## Ba2AuS (Pmmn)
r²SCAN+rVV10 results
E_form: -1.5 eV/atom

## LiAcCu2As2 (P-3m1)
DFT-r2SCAN results
nearest-neighbour bond length d(Cu–As): 2.49 Å
nearest-neighbour bond length d(Li–Cu): 2.68 Å
nearest-neighbour bond length d(Ac–As): 3.17 Å

## Mg6PdAg2 (P-3m1)
DFT-r2SCAN results
average Bader charge of Mg: 1.35 e
average Bader charge of Pd: -2.17 e
average Bader charge of Ag: -2.97 e

## Fe4AlGe (Pmc21, no. 26)
DFT-r2SCAN results
net spin moment: 1.6 μB/atom